DFT results

cubic Mn<sub>4</sub>N (tetramanganese nitride) in Pm-3m, uniaxial strain ∥ [111]: -1.6%
functional: HSE06
density of states within about 0.2 eV of the Fermi level: 0.510 states/eV per atom
spin polarisation near the Fermi level: -82.48 %
largest spin moment on one atom: 4.179 μB
experiment: unstrained Mn4N (ε, Pm-3m): ordered moment 3.85 μB (for Mn, 77 K, corner site Mn I (0,0,0), neutron diffraction)

A7 P in R-3m, +1% uniaxial strain along [1-100], other dimensions held
functional: r²SCAN
density of states within about 0.2 eV of the Fermi level: 0.126 states/eV per atom

tetragonal Sc<sub>3</sub>CoPt<sub>2</sub> in P4/mmm, biaxial ε<sub>∥</sub> = +0.75%, (001) plane
functional: OFR2
density of states within about 0.2 eV of the Fermi level: 0.429 states/eV per atom

NbW2S3Te3 in Cm, +2.4% biaxial strain in the (100) plane
functional: mBEEF
density of states within about 0.2 eV of the Fermi level: 0.355 states/eV per atom

trigonal BaScRhO<sub>6</sub> in P312
functional: BEEF-vdW
density of states within about 0.2 eV of the Fermi level: 0.658 states/eV per atom
spin polarisation near the Fermi level: 67.46 %
largest spin moment on one atom: 0.926 μB

hexagonal Hf<sub>3</sub>Zr<sub>3</sub>GeSi<sub>2</sub> in P-62m, biaxial ε<sub>∥</sub> = +1.5%, (11-20) plane
functional: mBEEF
density of states within about 0.2 eV of the Fermi level: 0.589 states/eV per atom

trigonal SnV<sub>2</sub>S<sub>5</sub>Te in P3m1
functional: r2SCAN+D3(BJ)
density of states within about 0.2 eV of the Fermi level: 0.123 states/eV per atom
spin polarisation near the Fermi level: 84.74 %
largest spin moment on one atom: 1.260 μB

tetragonal PrFe<sub>2</sub>C<sub>2</sub> in I4/mmm
functional: PBEsol+SOC
density of states within about 0.2 eV of the Fermi level: 1.496 states/eV per atom
largest spin moment on one atom: 1.756 μB
largest orbital moment on one atom, in size: 1.613 μB